Calculated properties

Q: What does r2SCAN give for CdS in F-43m (in tension along [100], other stresses relaxed)?
A: The lateral strain ε_lat parallel to [010] at 15% axial extension is -5.9 %, the lateral strain ε_lat parallel to [010] at 17.5% axial extension is -6.7 %, the lateral strain ε_lat parallel to [010] at 20% axial extension is -7.4 % and the lateral strain ε_lat parallel to [010] at 22.5% axial extension is -8.1 %.

Task: estimate the r2SCAN result for an ordered substitutional alloy with Bi occupying 1/8 of the N sites in AlN in P6_3mc (wurtzite structure, neutral Al8N7Bi cell of symmetry P3m1, in tension along [0001], other stresses relaxed).
Answer: lateral strain ε_lat parallel to [2-1-10] at 1% axial extension -0.2 %, lateral strain ε_lat parallel to [2-1-10] at 2.5% axial extension -0.5 %, lateral strain ε_lat parallel to [2-1-10] at 5% axial extension -0.9 %, lateral strain ε_lat parallel to [2-1-10] at 7.5% axial extension -1.2 %, lateral strain ε_lat parallel to [2-1-10] at 8.8% axial extension -1.4 % and lateral strain ε_lat parallel to [2-1-10] at 9.4% axial extension -1.5 %

Q: What does r2SCAN give for InAs in F-43m (under a constant hydrostatic pressure of 4 GPa, in tension along [100], other stresses relaxed, stress and strain counted from the hydrostatic state)?
A: The lateral strain ε_lat parallel to [010] at 15% axial extension is -4.9 %, the lateral strain ε_lat parallel to [010] at 17.5% axial extension is -5.5 % and the lateral strain ε_lat parallel to [010] at 20% axial extension is -6.1 %.

Q: What does PBEsol give for Ni3Al in Pm-3m (L12 structure, in tension along [100], other stresses relaxed) (remark: past the first instability in PBEsol)?
A: The lateral strain normal to both the tensile axis and [010] at 27.5% elongation is -5.6 %, the lateral strain normal to both the tensile axis and [010] at 30% elongation is -5.7 %, the lateral strain normal to both the tensile axis and [010] at 32.5% elongation is -5.9 %, the lateral strain normal to both the tensile axis and [010] at 35% elongation is -6.1 %, the lateral strain normal to both the tensile axis and [010] at 37.5% elongation is -6.3 % and the lateral strain normal to both the tensile axis and [010] at 40% elongation is -6.4 %.

Task: estimate the r2SCAN result for ZrN in Fm-3m (in tension along [111], other stresses relaxed) (remark: past the first instability in r2SCAN).
Answer: lateral strain normal to both the tensile axis and [1-10] at 20% elongation -3.7 %, lateral strain normal to both the tensile axis and [1-10] at 22.5% elongation -3.9 %, lateral strain normal to both the tensile axis and [1-10] at 25% elongation -4.0 %, lateral strain normal to both the tensile axis and [1-10] at 27.5% elongation -4.1 %, lateral strain normal to both the tensile axis and [1-10] at 30% elongation -4.1 % and lateral strain normal to both the tensile axis and [1-10] at 32.5% elongation -4.2 %

Task: estimate the r2SCAN result for an ordered alloy with N on 1 of 8 As sites in GaAs in F-43m (neutral Ga8As7N cell of symmetry F-43m, in tension along [111], other stresses relaxed) (remark: the structure may change to another form before the highest stress).
Answer: lateral strain normal to both the tensile axis and [1-10] at 20.3% elongation -1.4 % and lateral strain normal to both the tensile axis and [1-10] at 21.6% elongation -1.4 %

Task: estimate the r2SCAN result for CoAl in Pm-3m (in tension along [110], other stresses relaxed) (remark: run without spin, though a magnetic state lies lower at the highest stress).
Answer: lateral strain normal to both the tensile axis and [001] at 1% elongation -0.1 %, lateral strain normal to both the tensile axis and [001] at 2.5% elongation -0.2 %, lateral strain normal to both the tensile axis and [001] at 5% elongation -0.4 %, lateral strain normal to both the tensile axis and [001] at 7.5% elongation -0.6 % and lateral strain normal to both the tensile axis and [001] at 10% elongation -0.7 %

Task: estimate the r2SCAN result for an ordered substitutional alloy with Hf occupying 1/16 of the Ru sites in Ru in P6_3/mmc (neutral Ru15Hf cell of symmetry P-6m2, in tension along [0001], other stresses relaxed) (remark: run without spin, though a magnetic state lies lower at the highest stress).
Answer: lateral strain normal to both the tensile axis and [2-1-10] at 1% elongation -0.2 %, lateral strain normal to both the tensile axis and [2-1-10] at 2.5% elongation -0.6 %, lateral strain normal to both the tensile axis and [2-1-10] at 5% elongation -1.1 %, lateral strain normal to both the tensile axis and [2-1-10] at 7.5% elongation -1.5 %, lateral strain normal to both the tensile axis and [2-1-10] at 10% elongation -1.9 % and lateral strain normal to both the tensile axis and [2-1-10] at 12.5% elongation -2.4 %